Simulation summary

one N atom replacing one O atom in a-InGaZnO4 at a reduced density of 5.24 g/cm³, 4-fold O site, pre-defect distances 1.86/1.90 Å to Ga and 2.03/2.27 Å to Zn / r2SCAN meta-GGA (remark: a learned potential made the glass; not checked against measurements, and a related check on crystals missed; a single hole may be bound too weakly; one site in one model) / transition level below conduction band (0/-1) 1.00 eV / transition level above valence band (0/-1) 0.34 eV